{"compound": "KMgBi", "space_group": "P6_3/mmc, No. 194", "method": "r2SCAN", "shear modulus [GPa]": 15, "Young's modulus [GPa]": 35}
{"compound": "Sc4Ta2C5", "space_group": "P1, No. 1", "method": "r2SCAN", "formation energy [eV per atom]": -0.8}
{"compound": "ordered AlSb0.5As0.5", "space_group": "Pmm2, No. 25", "system": "interstitial H", "method": "r²SCAN+rVV10, against HSE06's band edges", "defect's donor level, below the conduction-band bottom [eV]": 1.07, "defect's acceptor level, above the valence-band top [eV]": 0.11, "defect's deepest level, from the nearer band edge [eV]": 0.11, "formation energy of interstitial H⁺ at the valence-band top [eV]": 1.62}
{"compound": "CsNi3In5", "space_group": "P6/mmm, No. 191", "method": "r²SCAN+rVV10", "magnetic moment [μB per atom]": 0.0}
{"compound": "CaNiH3", "space_group": "Pm-3m, No. 221", "method": "r2SCAN", "bulk modulus [GPa]": 101}
{"compound": "ordered GaSb0.5As0.5", "space_group": "I-42d, No. 122", "measured": "GaSb0.5As0.5 (alloy, F-43m): band gap = 0.81 eV", "method": "HSE06", "computed least direct gap [eV]": 1.07}
{"compound": "AgCu2AsS4", "space_group": "I-42m, No. 121", "method": "HSE06+D3", "formation energy [eV per atom]": -0.2}
{"compound": "Mg4NiMn2FeO8", "space_group": "I4/mmm, No. 139", "method": "r²SCAN+U", "magnetic moment [μB per atom]": 0.1}
{"compound": "Bi2S3", "space_group": "P2_1/c, No. 14", "method": "r²SCAN+rVV10", "magnetic moment [μB per atom]": 0.0}
{"compound": "Zr5In2B8", "space_group": "P-6m2, No. 187", "method": "PBEsol", "bulk modulus [GPa]": 176}
{"compound": "ordered Mg0.5Zn0.5BeTe2", "space_group": "Pc, No. 7", "method": "r²SCAN with spin-orbit coupling", "spin splitting at the valence edge in r2SCAN [meV]": 0.000, "linear coefficient of the valence edge's spin splitting in r2SCAN [eV Å]": 0.02, "share of Rashba's pattern in the valence edge's spins in r2SCAN [%]": 0.00, "spin splitting at the conduction edge in r2SCAN [meV]": 4, "valley splitting of the valence edge in r2SCAN [meV]": 0.000}
{"compound": "ZrTaGa4", "space_group": "I-4m2, No. 119", "method": "r2SCAN", "formation energy [eV per atom]": -0.4}
{"compound": "ordered Mg0.5Hg0.5Ge0.5Si0.5As0.5P1.5", "space_group": "P1, No. 1", "method": "r²SCAN+rVV10", "density [g/cm³]": 4.66}
{"compound": "Tc2P", "space_group": "Pnma, No. 62", "system": "(203)-oriented surface", "method": "r2SCAN", "surface energy [J/m²]": 2.2}
{"compound": "Rh2InGa", "space_group": "P4/mmm", "system": "(102) surface", "method": "r2SCAN", "remark": "on (102), with the saddle 0.51 eV below the gas", "barrier to splitting gaseous H2 in r2SCAN [eV]": 0}
{"compound": "NaNi2AlO6", "space_group": "Pnma, No. 62", "system": "(011)-oriented surface, no spin", "method": "r²SCAN+U+rVV10", "remark": "may be polar", "surface energy [J/m²]": 1.9}
{"compound": "CaCd3Sb4O14", "space_group": "R-3m, No. 166", "method": "r²SCAN+rVV10", "density [g/cm³]": 6.64, "energy above competing phases [meV/atom]": 0, "cohesive energy [eV/atom]": 4.42}
{"compound": "Sn3Br4F8", "space_group": "P21/c", "system": "(100) surface", "method": "band alignment in G0W0 (on r²SCAN's bands)", "ionisation energy by G0W0 [eV]": 9.44, "electron affinity by G0W0 at the most stable face [eV]": 4.97}
{"compound": "β-GaAlO3", "system": "interstitial H", "method": "r²SCAN, against HSE06's band edges", "formation energy of interstitial H⁺ at the valence-band top, from H2 gas [eV]": -1.93}
{"compound": "Ca3N2", "space_group": "Pbcn, No. 60", "method": "r2SCAN", "volume [Å³ per atom]": 17}
{"compound": "ordered PbSnSe1.8S0.2", "space_group": "P4/m, No. 83", "method": "HSE06", "computed band gap [eV]": 0.0}
{"compound": "zincblende BeSe", "system": "(110)-oriented surface", "method": "r2SCAN", "ionization energy [eV]": 6.2}
{"compound": "Ag2SnF6", "space_group": "P-31m, No. 162", "method": "r²SCAN+rVV10, without spin-orbit coupling, over all directions", "electron effective mass [electron masses]": 0.48}
{"compound": "Sr3Nb4O12", "space_group": "Pnma, No. 62", "method": "r2SCAN", "formation energy [eV per atom]": -3.1}
{"compound": "TlBi11In20O48", "space_group": "C2", "method": "r²SCANh", "magnetic moment [μB per atom]": 0.0}
{"compound": "ScGa2RhO6", "space_group": "P2_1/m, No. 11", "method": "HSE06", "computed band gap [eV]": 3.4}
{"compound": "Cs2LiGaAs2", "space_group": "Ibam, No. 72", "system": "(010)-oriented surface", "method": "DD-RSH-CAM, as a correction to r²SCAN+rVV10", "ionisation energy by DD-RSH-CAM [eV]": 1.76, "electron affinity by DD-RSH-CAM [eV]": -0.22}
{"compound": "TlCd2O2(BO3)", "space_group": "P2/m, No. 10", "system": "(110)-oriented surface", "method": "r2SCAN", "remark": "may be polar", "surface energy [J/m²]": 1.0}
{"compound": "Au2TeCl6", "space_group": "C2/m, No. 12", "method": "r²SCAN+rVV10", "magnetic moment [μB per atom]": 0.0}
{"compound": "Ta3Ir4Zn", "space_group": "P2/m, No. 10", "method": "LDA", "bulk modulus [GPa]": 282}
{"compound": "ordered Zr3Si2Se0.25S0.75", "space_group": "P2_1/m, No. 11", "system": "(001)-oriented surface", "method": "the study of adsorption in BEEF-vdW (on RPBE's structures)", "spread of the adsorption energy of O over BEEF-vdW's ensemble [eV]": 0.33}
{"compound": "AgSbO3", "space_group": "Pmma", "system": "(102) surface", "method": "r2SCAN", "remark": "may be polar", "surface energy [J/m²]": 1.0}